First-principles data

formula  case  theory  remark  result
clean (100) surface of TiN  reaction C2F3O2* → CF3* + CO2 at a full inhibitor layer of CF3COOH (bound by CF3COOH → C2O2F3* + ½ H2; 5.6 per nm²), in-plane cell area 1.78 nm²  RPBE//r²SCAN+rVV10  r2SCAN+rVV10 missed its lab check on layers' densities and losses  E_rxn, adsorbed final state 2.25 eV; reaction energy with products at infinite separation 1.28 eV; byproduct desorption energy, E_des -0.97 eV
a-HfO2 with an OH site density of 6.7 sites/nm²  HfCl4 adsorbed on a full inhibitor layer of butylamine (bound by BuNH2 + OH* → C4H10N* + H2O; 4.2 per nm²), in-plane cell area 1.19 nm²  transition-state theory on r²SCAN+rVV10  not checked against measurements; it binds more strongly between the inhibitors; one patch of a glass that a learned potential made; rates may be too high at low temperature; with estimated vibrations  E_a(molecular desorption, 250 °C) in the Arrhenius rate law 0.76 eV; log10(A_des / s⁻¹) for molecular desorption at 250 °C 18.2; log10 of the rate constant for non-dissociative desorption in s⁻¹ at 150 °C 9.1; log10 of the rate constant for non-dissociative desorption in s⁻¹ at 250 °C 10.9; log10 of the rate constant for non-dissociative desorption in s⁻¹ at 350 °C 12.0
bare tungsten(110)  reaction [C11H26NSi]* + HfCp(NMe2)3 → NMe2* + [C11H26NSi]Hf(C5H5)(NMe2)2* (HfCp(NMe2)3 = (cyclopentadienyl)tris(dimethylamido)hafnium) at a full inhibitor layer of (dimethylamino)dimethyl(octyl)silane (bound by SiMe2(nOct)(NMe2) → SiC11H26N* + CH3*; 1.3 per nm²), lateral cell area 1.48 nm², under 10 Pa of gas  transition-state theory on r²SCAN+rVV10  not checked against measurements; from a constrained structure, not a true saddle; the final products' energy is unknown; with estimated vibrations  log10 of the net rate per site in s⁻¹ at 150 °C, ignoring competing reactions -47.3; log10 of the net rate per site in s⁻¹ at 250 °C, ignoring competing reactions -39.6; log10 of the net rate per site in s⁻¹ at 350 °C, ignoring competing reactions -34.4
bare Cu(111)  reaction Hf(NMe2)4 → C8H23HfN4* + H* (by C-H scission; Hf(NMe2)4 = tetrakis(dimethylamido)hafnium) at a full inhibitor layer of 1,3-diisopropylimidazol-2-ylidene (bound by IiPr → IiPr*; 1.3 per nm²), 1.48 nm² cell  r²SCAN+rVV10  -  Bader atomic charge of the Cu atom taking part in the reaction, at the transition state 0.07 e; Bader atomic charge of the C atom taking part in the reaction, at the transition state 0.47 e; Bader atomic charge of the H atom taking part in the reaction, at the transition state -0.26 e
bare ruthenium(0001)  reaction [C5HF6O2]* + Ru(tmm)(CO)3 → [C5HF6O2]Ru(tmm)(CO)2* + CO (Ru(tmm)(CO)3 = tricarbonyl(trimethylenemethane)ruthenium) at a full inhibitor layer of hexafluoroacetylacetone (enol) (bound by Hhfac → C5HO2F6* + ½ H2; 2.5 per nm²), lateral cell area 1.57 nm², under 10 Pa of gas  transition-state theory on rev-vdW-DF2//r²SCAN+rVV10  not checked against measurements; from a constrained structure, not a true saddle; the final products' energy is unknown; with estimated vibrations  log10 of the net rate per site in s⁻¹ at 150 °C, ignoring competing reactions -31.5; log10 of the net rate per site in s⁻¹ at 250 °C, ignoring competing reactions -25.8; log10 of the net rate per site in s⁻¹ at 350 °C, ignoring competing reactions -21.8
α-cristobalite SiO2(101) surface with a single-silanol density of 4.9 nm⁻²  tetrakis(ethylmethylamido)hafnium adsorbed, in-plane cell area 1.63 nm²  transition-state theory on HSE06-D3(BJ)//r²SCAN+rVV10  not checked against measurements  E_a(molecular desorption, 250 °C) in the Arrhenius rate law 1.16 eV; log10 of the rate constant for non-dissociative desorption in s⁻¹ at 150 °C 6.3; log10 of the rate constant for non-dissociative desorption in s⁻¹ at 250 °C 8.9; log10 of the rate constant for non-dissociative desorption in s⁻¹ at 350 °C 10.7; log10 of the rate constant for non-dissociative desorption in s⁻¹ at 450 °C 12.0